formula	symmetry	method	remark	enthalpy of mixing ΔH_mix from the Pm-3m end members MnNi3 and PtNi3 [meV atom⁻¹]
MnPt2Ni9	P-3m1	PBEsol+SOC	doubtful: it includes the strain energy of another functional's geometry	6.464